Calculations on the reaction Mo((CH3)3CN)(N(CH3)2)* → Mo((CH3)3CN)* + N(CH3)2* on Mo(321) with harmonic transition-state theory on r2SCAN+rVV10//rev-vdW-DF2 (remark: the same calculation in rev-vdW-DF2 missed its lab check on barriers; a ligand is bound by another atom than usual) yield a base-10 logarithm of the forward reaction rate constant in s⁻¹ at 200 °C of 4.1, a base-10 logarithm of the forward reaction rate constant in s⁻¹ at 300 °C of 5.8 and a base-10 logarithm of the forward reaction rate constant in s⁻¹ at 400 °C of 7.0.

With harmonic transition-state theory on optB88-vdW//rev-vdW-DF2, we obtain for the elementary step CH₃O* + * → CH₃* + O* on Ru(10-11) (remark: the same calculation in rev-vdW-DF2 missed its lab check on barriers) a base-10 logarithm of the forward reaction rate constant in s⁻¹ at 200 °C of 0.1, a base-10 logarithm of the forward reaction rate constant in s⁻¹ at 300 °C of 2.4, a base-10 logarithm of the forward reaction rate constant in s⁻¹ at 400 °C of 4.0 and a log10 of the reverse rate coefficient in s⁻¹ per surface site at 300 °C, for unit coverages of the reacting species of -5.8.

With harmonic transition-state theory on optB88-vdW//rev-vdW-DF2, we obtain for the reaction CH2CCCHCHCHCO* → CH2CCCHCHCH* + CO* on Rh(211) (remark: the same calculation in rev-vdW-DF2 missed its lab check on barriers) a base-10 logarithm of the forward reaction rate constant in s⁻¹ at 200 °C of 8.1, a base-10 logarithm of the forward reaction rate constant in s⁻¹ at 300 °C of 9.1, a base-10 logarithm of the forward reaction rate constant in s⁻¹ at 400 °C of 9.7 and a log10 of the reverse rate coefficient in s⁻¹ per surface site at 300 °C, for unit coverages of the reacting species of 1.3.